Calculated properties

Task: estimate the r2SCAN meta-GGA result for monoclinic CeYO₂Se (space group Cm, No. 8).
Answer: cerium site moment 0.93 Bohr magnetons

Q: What does r2SCAN meta-GGA give for tetragonal BaCe₂MnS₅ (space group I4/mcm, No. 140)?
A: The cerium site moment is 0.98 Bohr magnetons.

Q: What does r2SCAN+rVV10 give for hexagonal ZrH₂Cl₃ (space group P6₃/mmc, No. 194)?
A: The zirconium site moment is 0.06 Bohr magnetons.

Task: estimate the r2SCAN meta-GGA result for tetragonal Sc₅Si₂Bi (space group I4/mcm, No. 140).
Answer: silicon site moment -0.03 Bohr magnetons and bismuth site moment -0.05 Bohr magnetons

Task: estimate the r2SCAN meta-GGA result for tetragonal YCoRuGa₂ (space group I4̄m2, No. 119).
Answer: yttrium site moment -0.08 Bohr magnetons, cobalt site moment 0.69 Bohr magnetons and ruthenium site moment -0.27 Bohr magnetons

Task: estimate the r2SCAN meta-GGA result for tetragonal FePd₉Sn₂ (space group P4/mmm, No. 123).
Answer: iron site moment 3.63 Bohr magnetons

Q: What does r2SCAN meta-GGA give for monoclinic BaCrSe₂F (space group P2₁/m, No. 11)?
A: The chromium site moment is 2.56 Bohr magnetons.

Q: What does r2SCAN meta-GGA give for CoRhPt6 (space group P4/mmm)?
A: The cobalt site moment is 2.29 Bohr magnetons and the rhodium site moment is 0.97 Bohr magnetons.

Task: estimate the r2SCAN+rVV10 result for tetragonal Rb₂IrBr₄F₂ (space group I4/mmm, No. 139).
Answer: iridium site moment 0.49 Bohr magnetons and fluorine site moment 0.08 Bohr magnetons

Q: What does r2SCAN+U give for SrNbV2O8 (space group P-3m1)?
A: The niobium site moment is 0.21 Bohr magnetons and the vanadium site moment is 0.26 Bohr magnetons.

Q: What does r2SCAN meta-GGA give for cubic SrLaIr₄ (space group F4̄3m, No. 216)?
A: The iridium site moment is 0.07 Bohr magnetons.

Q: What does r2SCAN meta-GGA give for tetragonal FeCo₃ (space group I4/mmm, No. 139)?
A: The iron site moment is 2.87 Bohr magnetons.

Task: estimate the r2SCAN meta-GGA result for CeMgGeH (space group P4/nmm).
Answer: cerium site moment 0.93 Bohr magnetons and germanium site moment -0.03 Bohr magnetons

Q: What does r2SCAN meta-GGA give for orthorhombic Ba₂ReO₃N (space group Cmcm, No. 63)?
A: The rhenium site moment is 0.22 Bohr magnetons and the nitrogen site moment is -0.04 Bohr magnetons.

Q: What does r2SCAN+rVV10 give for monoclinic Pu₄PI₅ (space group C2/m, No. 12)?
A: The phosphorus site moment is -0.14 Bohr magnetons.

Q: What does r2SCAN meta-GGA give for trigonal U₂AsON (space group P3m1, No. 156)?
A: The arsenic site moment is -0.13 Bohr magnetons, the oxygen site moment is -0.05 Bohr magnetons and the nitrogen site moment is -0.13 Bohr magnetons.